PdSb2F14 in P-1; r2SCAN+rVV10; density: 4.08 g/cm³; energy above competing phases: 58 meV/atom; cohesive energy: 3.39 eV/atom